Relaxed structures from a DFT study of MoF6 adsorbed on Mo(321) precovered with 7.2 CO per nm²

They can include metastable forms and reference structures, such as a clean host or a free molecule. Learned potentials proposed many of the starting structures, and made any amorphous part.

A slab (C8F6Mo67O8), relaxed in rev-vdW-DF2 with the first 30 atoms held:
89
Lattice="9.9571 0 0 -1.9914 11.1768 0 0 0 27.5" pbc="T T F"
Mo 0 0 6
Mo 7.966 1.863 6
Mo 5.974 3.726 6
Mo 3.983 5.588 6
Mo 1.991 7.451 6
Mo 0 9.314 6
Mo 2.987 0.532 6.841
Mo 0.996 2.395 6.841
Mo 8.961 4.258 6.841
Mo 6.97 6.121 6.841
Mo 4.978 7.983 6.841
Mo 2.987 9.846 6.841
Mo 5.974 1.065 7.683
Mo 3.983 2.927 7.683
Mo 1.991 4.79 7.683
Mo 0 6.653 7.683
Mo 7.966 8.516 7.683
Mo 5.974 10.379 7.683
Mo 8.961 1.597 8.525
Mo 6.97 3.46 8.525
Mo 4.978 5.322 8.525
Mo 2.987 7.185 8.525
Mo 0.996 9.048 8.525
Mo -0.996 10.911 8.525
Mo 3.983 0.266 9.366
Mo 1.991 2.129 9.366
Mo 0 3.992 9.366
Mo 7.966 5.854 9.366
Mo 5.974 7.717 9.366
Mo 3.983 9.58 9.366
Mo 6.972 0.799 10.191
Mo 4.974 2.658 10.185
Mo 2.993 4.518 10.156
Mo 1.011 6.381 10.19
Mo -0.985 8.239 10.198
Mo 6.971 10.098 10.196
Mo 7.972 3.184 11.008
Mo 0.033 1.307 11.055
Mo 6.011 5.051 11.058
Mo 4.032 6.931 11.083
Mo 2.032 8.78 11.073
Mo 0.056 10.645 11.052
Mo 3.013 1.859 11.865
Mo 1.016 3.703 11.857
Mo -0.987 5.553 11.934
Mo 4.981 9.312 11.943
Mo 3.023 11.169 11.93
Mo 6.97 7.44 11.984
Mo 8.025 0.479 12.731
Mo 6.028 2.413 12.682
Mo 3.993 4.262 12.702
Mo 2.064 5.996 12.68
Mo 0.121 7.863 12.68
Mo 8.058 9.776 12.682
Mo 0.969 1.065 13.568
Mo 8.915 2.93 13.582
Mo 6.894 4.745 13.616
Mo 4.995 6.591 13.597
Mo 0.934 10.446 13.564
Mo 2.946 8.473 13.733
Mo 1.821 3.45 14.259
C -0.624 9.033 14.322
Mo 5.898 0.049 14.431
C 7.326 1.824 14.418
Mo 3.834 1.863 14.429
C 1.457 7.134 14.427
Mo 7.93 7.329 14.409
C 7.229 10.944 14.435
C 5.147 3.763 14.454
Mo -0.099 5.562 14.473
Mo 5.943 9.302 14.452
C -0.171 3.443 15.238
O 0 0.335 15.315
F 3.954 7.16 15.325
O -0.075 9.621 15.309
C 2.624 9.649 15.299
O 6.905 1.446 15.572
O 4.851 3.294 15.608
F 7.931 5.49 15.591
O 1.024 6.902 15.612
F 7.414 8.709 15.97
C 2.74 1.3 16.077
O 0.614 3.981 16.077
Mo 5.902 7.224 16.273
O 2.764 10.298 16.309
F 5.117 9.034 16.496
F 5.05 5.675 16.881
O 2.196 1.042 17.059
F 7.167 6.95 17.618

A slab (C8F6Mo67O8, net moment 1.6 μB), relaxed in rev-vdW-DF2 with the first 30 atoms held:
89
Lattice="9.9571 0 0 -1.9914 11.1768 0 0 0 27.5" pbc="T T F"
Mo 0 0 6
Mo 7.966 1.863 6
Mo 5.974 3.726 6
Mo 3.983 5.588 6
Mo 1.991 7.451 6
Mo 0 9.314 6
Mo 2.987 0.532 6.841
Mo 0.996 2.395 6.841
Mo 8.961 4.258 6.841
Mo 6.97 6.121 6.841
Mo 4.978 7.983 6.841
Mo 2.987 9.846 6.841
Mo 5.974 1.065 7.683
Mo 3.983 2.927 7.683
Mo 1.991 4.79 7.683
Mo 0 6.653 7.683
Mo 7.966 8.516 7.683
Mo 5.974 10.379 7.683
Mo 8.961 1.597 8.525
Mo 6.97 3.46 8.525
Mo 4.978 5.322 8.525
Mo 2.987 7.185 8.525
Mo 0.996 9.048 8.525
Mo -0.996 10.911 8.525
Mo 3.983 0.266 9.366
Mo 1.991 2.129 9.366
Mo 0 3.992 9.366
Mo 7.966 5.854 9.366
Mo 5.974 7.717 9.366
Mo 3.983 9.58 9.366
Mo 6.967 0.813 10.169
Mo 4.971 2.658 10.162
Mo 2.993 4.502 10.197
Mo 1.009 6.383 10.199
Mo -0.99 8.243 10.201
Mo 6.962 10.116 10.19
Mo 6.014 5.044 11.044
Mo 0.031 10.635 11.05
Mo 0.04 1.315 11.053
Mo 8.011 3.178 11.066
Mo 4.044 6.906 11.058
Mo 2.047 8.774 11.093
Mo 1.022 3.686 11.903
Mo -0.987 5.575 11.932
Mo 7.039 7.459 11.926
Mo 5.006 9.32 11.856
Mo 3.027 11.172 11.902
Mo 2.971 1.839 11.951
Mo 7.974 0.491 12.691
Mo 5.939 2.385 12.663
Mo 4.036 4.19 12.686
Mo 2.055 6.027 12.654
Mo 0.067 7.908 12.726
Mo 8.085 9.846 12.717
Mo 8.933 2.879 13.527
Mo 4.965 6.569 13.538
Mo 2.971 8.436 13.574
Mo 0.891 1.053 13.717
Mo 7.074 4.763 13.665
Mo 1.081 10.363 13.708
Mo 3.818 1.614 14.296
Mo 0.065 5.415 14.306
Mo 5.806 9.11 14.308
Mo 5.894 0.012 14.439
C 7.072 2.223 14.437
Mo 1.965 3.657 14.42
C 1.392 7.292 14.42
C 7.063 11.061 14.391
Mo 7.908 7.515 14.501
C -0.666 9.297 14.458
C 3.684 5.318 14.595
C 7.137 5.637 15.434
O 6.687 1.652 15.528
O 0.962 6.851 15.546
C 2.07 10.387 15.454
O 6.699 10.661 15.548
O -1.038 8.895 15.628
O 3.124 5.013 15.661
C 4.741 8.145 15.76
F 0.881 1.149 15.907
F 3.085 2.353 16.126
F 0.686 3.772 16.189
O 7.339 6.357 16.392
O 2.765 10.485 16.444
O 4.219 7.73 16.715
Mo 1.385 2.236 17.484
F -0.258 2.071 18.305
F 2.076 0.769 18.403
F 2.284 3.571 18.356

A slab (C8F6Mo67O8), relaxed in rev-vdW-DF2 with the first 30 atoms held:
89
Lattice="9.9571 0 0 -1.9914 11.1768 0 0 0 27.5" pbc="T T F"
Mo 0 0 6
Mo 7.966 1.863 6
Mo 5.974 3.726 6
Mo 3.983 5.588 6
Mo 1.991 7.451 6
Mo 0 9.314 6
Mo 2.987 0.532 6.841
Mo 0.996 2.395 6.841
Mo 8.961 4.258 6.841
Mo 6.97 6.121 6.841
Mo 4.978 7.983 6.841
Mo 2.987 9.846 6.841
Mo 5.974 1.065 7.683
Mo 3.983 2.927 7.683
Mo 1.991 4.79 7.683
Mo 0 6.653 7.683
Mo 7.966 8.516 7.683
Mo 5.974 10.379 7.683
Mo 8.961 1.597 8.525
Mo 6.97 3.46 8.525
Mo 4.978 5.322 8.525
Mo 2.987 7.185 8.525
Mo 0.996 9.048 8.525
Mo -0.996 10.911 8.525
Mo 3.983 0.266 9.366
Mo 1.991 2.129 9.366
Mo 0 3.992 9.366
Mo 7.966 5.854 9.366
Mo 5.974 7.717 9.366
Mo 3.983 9.58 9.366
Mo 6.978 0.792 10.193
Mo 4.99 2.668 10.194
Mo 2.99 4.512 10.21
Mo 0.994 6.378 10.191
Mo -0.965 8.248 10.194
Mo 6.967 10.107 10.152
Mo 3.994 6.902 11.004
Mo 0.047 1.336 11.055
Mo 8.029 3.193 11.064
Mo 6.009 5.047 11.077
Mo 2.042 8.777 11.065
Mo 0.05 10.643 11.064
Mo 2.987 1.847 11.947
Mo -0.984 5.577 11.866
Mo 7.014 7.424 11.863
Mo 4.972 9.303 11.935
Mo 3.002 11.157 11.92
Mo 1.029 3.726 11.956
Mo 8.08 0.476 12.647
Mo 7.945 9.826 12.6
Mo 6.03 2.332 12.702
Mo 2.045 6.172 12.711
Mo 0.024 7.954 12.722
Mo 4.042 4.245 12.75
Mo 2.954 8.494 13.525
Mo 8.949 2.841 13.593
Mo 6.898 4.73 13.586
Mo 5.007 6.726 13.603
Mo 0.965 10.258 13.598
Mo 1.123 1.065 13.714
Mo 4.047 1.768 14.276
Mo 7.946 7.39 14.3
Mo 5.973 9.129 14.274
Mo -0.176 5.35 14.365
C 3.327 5.68 14.448
Mo 4.008 11.08 14.42
C 7.482 1.403 14.492
C 5.233 3.461 14.509
Mo 1.942 3.857 14.546
C -1.056 9.263 14.452
O -0.583 10.334 15.082
F 1.792 8.88 15.259
C 1.15 2.022 15.439
O 8.021 2.067 15.416
O 5.943 4.038 15.388
C 5.971 6.803 15.385
O 3.005 5.229 15.621
C 0.349 6.547 15.932
C 8.765 4.646 15.981
F 5.337 10.016 16.026
F 5.084 0.968 16.074
O 1.348 2.683 16.439
O 6.466 6.908 16.468
Mo 3.111 9.975 16.56
O 0.62 7.088 16.912
O 8.3 4.352 16.995
F 3.497 8.215 16.99
F 1.427 10.386 17.209
F 3.958 10.733 18.014

A slab (C8F6Mo67O8, net moment 1.5 μB), relaxed in rev-vdW-DF2 with the first 30 atoms held:
89
Lattice="9.9571 0 0 -1.9914 11.1768 0 0 0 27.5" pbc="T T F"
Mo 0 0 6
Mo 7.966 1.863 6
Mo 5.974 3.726 6
Mo 3.983 5.588 6
Mo 1.991 7.451 6
Mo 0 9.314 6
Mo 2.987 0.532 6.841
Mo 0.996 2.395 6.841
Mo 8.961 4.258 6.841
Mo 6.97 6.121 6.841
Mo 4.978 7.983 6.841
Mo 2.987 9.846 6.841
Mo 5.974 1.065 7.683
Mo 3.983 2.927 7.683
Mo 1.991 4.79 7.683
Mo 0 6.653 7.683
Mo 7.966 8.516 7.683
Mo 5.974 10.379 7.683
Mo 8.961 1.597 8.525
Mo 6.97 3.46 8.525
Mo 4.978 5.322 8.525
Mo 2.987 7.185 8.525
Mo 0.996 9.048 8.525
Mo -0.996 10.911 8.525
Mo 3.983 0.266 9.366
Mo 1.991 2.129 9.366
Mo 0 3.992 9.366
Mo 7.966 5.854 9.366
Mo 5.974 7.717 9.366
Mo 3.983 9.58 9.366
Mo 6.973 0.822 10.182
Mo 4.974 2.66 10.182
Mo 3 4.506 10.201
Mo 1.015 6.375 10.208
Mo -0.97 8.233 10.194
Mo 6.971 10.107 10.186
Mo 7.985 3.176 11.029
Mo 6.01 5.024 11.034
Mo 0.036 10.64 11.023
Mo 0.035 1.323 11.081
Mo 4.041 6.908 11.068
Mo 2.056 8.769 11.091
Mo 5.026 0.014 11.887
Mo 2.991 1.838 11.895
Mo 0.993 3.683 11.911
Mo -0.986 5.573 11.947
Mo 6.999 7.445 11.92
Mo 5.009 9.344 11.862
Mo 8.023 0.478 12.705
Mo 5.945 2.373 12.729
Mo 4.028 4.218 12.739
Mo 2.101 5.975 12.689
Mo 0.106 7.923 12.682
Mo 8.107 9.802 12.694
Mo 5.036 6.658 13.482
Mo 2.993 8.43 13.539
Mo 6.957 4.802 13.595
Mo 0.992 1.02 13.701
Mo 8.847 2.908 13.654
Mo 1.081 10.386 13.672
Mo 1.979 3.449 14.252
Mo 5.812 9.207 14.325
Mo 3.87 1.704 14.358
C 7.128 1.816 14.42
Mo 0.001 5.585 14.448
C 1.507 7.181 14.393
Mo 7.986 7.419 14.449
C -0.603 9.273 14.443
C 7.198 11.005 14.389
Mo 3.894 11.093 14.425
C 6.726 5.789 15.293
C 8.999 3.805 15.41
C 2.078 10.219 15.382
O 6.786 1.372 15.591
O 1.095 6.899 15.586
O -0.984 8.839 15.587
O 6.874 10.618 15.559
C 4.715 8.124 15.655
F 1.018 1.263 15.885
F 1.889 3.684 16.343
O 7.03 6.436 16.283
F 3.712 1.891 16.401
O -0.734 4.5 16.37
O 2.793 10.305 16.36
O 4.168 7.57 16.529
Mo 1.964 2.034 17.54
F 2.274 0.296 18.031
F 0.338 2.386 18.354
F 2.856 3.005 18.843

A slab (C8F6Mo67O8), relaxed in rev-vdW-DF2 with the first 30 atoms held:
89
Lattice="9.9571 0 0 -1.9914 11.1768 0 0 0 27.5" pbc="T T F"
Mo 0 0 6
Mo 7.966 1.863 6
Mo 5.974 3.726 6
Mo 3.983 5.588 6
Mo 1.991 7.451 6
Mo 0 9.314 6
Mo 2.987 0.532 6.841
Mo 0.996 2.395 6.841
Mo 8.961 4.258 6.841
Mo 6.97 6.121 6.841
Mo 4.978 7.983 6.841
Mo 2.987 9.846 6.841
Mo 5.974 1.065 7.683
Mo 3.983 2.927 7.683
Mo 1.991 4.79 7.683
Mo 0 6.653 7.683
Mo 7.966 8.516 7.683
Mo 5.974 10.379 7.683
Mo 8.961 1.597 8.525
Mo 6.97 3.46 8.525
Mo 4.978 5.322 8.525
Mo 2.987 7.185 8.525
Mo 0.996 9.048 8.525
Mo -0.996 10.911 8.525
Mo 3.983 0.266 9.366
Mo 1.991 2.129 9.366
Mo 0 3.992 9.366
Mo 7.966 5.854 9.366
Mo 5.974 7.717 9.366
Mo 3.983 9.58 9.366
Mo 0.976 6.38 10.148
Mo 6.987 0.787 10.199
Mo 4.986 2.666 10.214
Mo 2.994 4.516 10.191
Mo -0.988 8.245 10.204
Mo 6.989 10.109 10.182
Mo 3.997 6.903 10.993
Mo 0.057 1.322 11.073
Mo 8.02 3.193 11.072
Mo 6.007 5.04 11.068
Mo 2.019 8.777 11.055
Mo 0.039 10.668 11.081
Mo 3.041 1.885 11.896
Mo -0.965 5.558 11.871
Mo 6.98 7.427 11.866
Mo 4.963 9.279 11.943
Mo 2.992 11.175 11.927
Mo 1.033 3.685 11.953
Mo 1.948 6.142 12.562
Mo 8.088 0.431 12.673
Mo 6.066 2.337 12.729
Mo -0.013 7.954 12.673
Mo 8.033 9.76 12.678
Mo 4.036 4.28 12.827
Mo 2.917 8.451 13.524
Mo 1.023 10.405 13.501
Mo 8.919 2.966 13.567
Mo 6.972 4.794 13.598
Mo 4.876 6.686 13.66
Mo 1.066 0.962 13.854
Mo 7.88 7.133 14.245
C 7.402 1.532 14.405
Mo 4.049 1.813 14.429
Mo 2.064 3.77 14.357
C 3.04 5.972 14.368
Mo 6.006 9.205 14.356
Mo 3.959 11.054 14.424
C 5.343 3.468 14.527
Mo -0.009 5.469 14.509
C 7.413 10.685 14.553
F 1.462 8.905 15.084
C 2.065 1.871 15.283
C 5.847 7.204 15.284
O 7.976 2.125 15.358
O 6.047 4.082 15.398
O 2.295 5.592 15.398
O 0.022 0.166 15.472
C -0.372 6.824 15.988
F 5.147 0.972 16.098
C -0.259 4.17 16.057
O 6.694 7.711 16.076
F 5.039 10.085 16.052
O 2.695 2.564 16.155
Mo 2.782 9.979 16.422
F 3.063 8.192 16.846
O -0.365 7.481 16.946
F 1.066 10.533 16.892
O -0.373 3.6 17.054
F 3.541 10.553 18.01

A slab (C8F6Mo67O8), relaxed in rev-vdW-DF2 with the first 30 atoms held:
89
Lattice="9.9571 0 0 -1.9914 11.1768 0 0 0 27.5" pbc="T T F"
Mo 0 0 6
Mo 7.966 1.863 6
Mo 5.974 3.726 6
Mo 3.983 5.588 6
Mo 1.991 7.451 6
Mo 0 9.314 6
Mo 2.987 0.532 6.841
Mo 0.996 2.395 6.841
Mo 8.961 4.258 6.841
Mo 6.97 6.121 6.841
Mo 4.978 7.983 6.841
Mo 2.987 9.846 6.841
Mo 5.974 1.065 7.683
Mo 3.983 2.927 7.683
Mo 1.991 4.79 7.683
Mo 0 6.653 7.683
Mo 7.966 8.516 7.683
Mo 5.974 10.379 7.683
Mo 8.961 1.597 8.525
Mo 6.97 3.46 8.525
Mo 4.978 5.322 8.525
Mo 2.987 7.185 8.525
Mo 0.996 9.048 8.525
Mo -0.996 10.911 8.525
Mo 3.983 0.266 9.366
Mo 1.991 2.129 9.366
Mo 0 3.992 9.366
Mo 7.966 5.854 9.366
Mo 5.974 7.717 9.366
Mo 3.983 9.58 9.366
Mo 6.967 0.8 10.218
Mo 4.982 2.654 10.193
Mo 3.003 4.502 10.204
Mo 1.013 6.381 10.201
Mo -0.996 8.245 10.194
Mo 6.966 10.12 10.165
Mo 0.002 1.337 11.028
Mo 7.991 3.178 11.018
Mo 2.021 8.774 11.02
Mo 6.025 5.055 11.087
Mo 4.035 6.897 11.081
Mo 0.035 10.63 11.084
Mo 2.998 1.828 11.912
Mo 1.026 3.704 11.916
Mo -0.978 5.569 11.936
Mo 7.024 7.478 11.862
Mo 5.016 9.302 11.888
Mo 3.017 11.143 11.912
Mo 8.014 0.454 12.735
Mo 6.001 2.376 12.723
Mo 2.035 6.062 12.668
Mo 0.068 7.939 12.698
Mo 7.987 9.857 12.715
Mo 4.023 4.158 12.76
Mo 7.011 4.86 13.501
Mo 0.999 1.112 13.574
Mo 8.933 2.898 13.638
Mo 4.982 6.596 13.569
Mo 0.982 10.342 13.584
Mo 2.966 8.502 13.661
Mo 3.912 1.511 14.313
Mo 5.835 9.002 14.278
C 7.283 1.836 14.442
Mo 2.043 3.672 14.449
Mo 0.1 5.533 14.397
Mo 7.814 7.403 14.427
C -0.859 9.293 14.406
Mo 5.934 0.033 14.497
C 1.398 7.417 14.468
C 3.688 5.318 14.599
C 1.833 1.561 15.278
C 3.838 9.087 15.294
C 9.251 3.698 15.422
O 6.939 1.421 15.624
O 0.958 6.991 15.588
O -1.1 8.866 15.597
O 3.096 5.054 15.677
C 7.013 6.057 15.736
O 2.657 2.147 16.061
O 4.591 9.706 16.103
O -0.43 4.356 16.395
O 6.599 5.303 16.529
F 4.224 7.082 17.354
F 2.195 8.684 17.721
F 1.955 6.127 18.276
Mo 3.109 7.474 18.804
F 4.273 8.826 19.296
F 4.051 6.272 19.843
F 2.003 7.891 20.222

A slab (C8Mo66O8), relaxed in rev-vdW-DF2 with the first 30 atoms held:
82
Lattice="9.9571 0 0 -1.9914 11.1768 0 0 0 27.5" pbc="T T F"
Mo 0 0 6
Mo 7.966 1.863 6
Mo 5.974 3.726 6
Mo 3.983 5.588 6
Mo 1.991 7.451 6
Mo 0 9.314 6
Mo 2.987 0.532 6.841
Mo 0.996 2.395 6.841
Mo 8.961 4.258 6.841
Mo 6.97 6.121 6.841
Mo 4.978 7.983 6.841
Mo 2.987 9.846 6.841
Mo 5.974 1.065 7.683
Mo 3.983 2.927 7.683
Mo 1.991 4.79 7.683
Mo 0 6.653 7.683
Mo 7.966 8.516 7.683
Mo 5.974 10.379 7.683
Mo 8.961 1.597 8.525
Mo 6.97 3.46 8.525
Mo 4.978 5.322 8.525
Mo 2.987 7.185 8.525
Mo 0.996 9.048 8.525
Mo -0.996 10.911 8.525
Mo 3.983 0.266 9.366
Mo 1.991 2.129 9.366
Mo 0 3.992 9.366
Mo 7.966 5.854 9.366
Mo 5.974 7.717 9.366
Mo 3.983 9.58 9.366
Mo 6.975 0.81 10.174
Mo 4.974 2.664 10.158
Mo 2.992 4.515 10.189
Mo 1.008 6.382 10.198
Mo -0.992 8.229 10.212
Mo 6.964 10.109 10.19
Mo 0.032 10.622 11.033
Mo 0.045 1.323 11.078
Mo 8.009 3.183 11.067
Mo 6.007 5.049 11.051
Mo 4.038 6.911 11.078
Mo 2.043 8.781 11.091
Mo 3.001 1.833 11.904
Mo 1.025 3.69 11.896
Mo 8.957 5.554 11.947
Mo 7.016 7.441 11.937
Mo 5.011 9.324 11.873
Mo 3.035 11.169 11.895
Mo 7.983 0.502 12.681
Mo 5.956 2.384 12.657
Mo 4.013 4.205 12.686
Mo 2.009 6.062 12.659
Mo 0.039 7.939 12.701
Mo 8.038 9.839 12.696
Mo 0.93 1.048 13.624
Mo 8.965 2.852 13.614
Mo 4.95 6.58 13.581
Mo 2.948 8.445 13.583
Mo 7.059 4.721 13.685
Mo 1.042 10.358 13.707
Mo 3.76 1.653 14.247
Mo 0.038 5.387 14.285
Mo 5.802 9.152 14.324
C 7.056 2.255 14.45
Mo 1.999 3.571 14.354
Mo 3.917 11.147 14.41
C 9.182 0.101 14.469
C 1.531 7.268 14.529
Mo 7.957 7.461 14.458
C -0.645 9.33 14.473
C 3.715 5.228 14.615
C 7.144 5.623 15.437
C 2.054 10.458 15.438
O 6.613 1.644 15.504
O 6.717 10.767 15.53
O 0.964 6.835 15.572
O -1.072 8.895 15.605
O 3.114 4.871 15.661
C 4.868 8.169 15.849
O 7.37 6.334 16.396
O 2.741 10.559 16.435
O 4.394 7.727 16.815
